{"formula": "HZO (HfZrO4)", "sg": "No. 7", "case": "complex of an Al dopant on a Zr site and an Y dopant on a Hf site (Al_{Zr}–Y_{Hf}), polar orthorhombic phase, Hf and Zr in alternate (001) planes, charge 0, atom: Y with 8 O at 2.18 to 3.01 Å, part of the defect", "xc": "r2SCAN ΔSCF", "remark": "such values missed their lab check, which had only other elements", "core-level Y 3d binding-energy shift (relative to Y on Hf's site at charge -1) [eV]": 0.35, "initial-state part of the Y 3d shift (relative to Y on Hf's site at charge -1) [eV]": 0.34, "final-state (screening) part of the Y 3d shift (relative to Y on Hf's site at charge -1) [eV]": 0.01}